## gaseous AsO2(OH)⁺, doublet, cation of: hydroxodioxoarsenic
ωB97X-D3(BJ) results
Hirshfeld atomic charge of As: 0.97 e
minimum q_Hirshfeld among terminal O ligands of the central As atom: -0.18 e
highest Hirshfeld charge on a terminal O atom bonded to the central As: 0.06 e
Hirshfeld charge on the hydroxyl group: 0.14 e
net Hirshfeld spin population at the As site: 0.04
minimum Hirshfeld spin population ρs among O atoms bonded only to the central As: 0.02

## gaseous As(NMe2), name: (dimethylamido)arsenic
ωB97X-D3(BJ) results
remark: a ground state's spin is unsure
Hirshfeld atomic charge of As: 0.06 e
q_Hirshfeld(NMe2): -0.06 e
net Hirshfeld spin population at the As site: 1.66
Hirshfeld spin population on the dimethylamido ligand: 0.34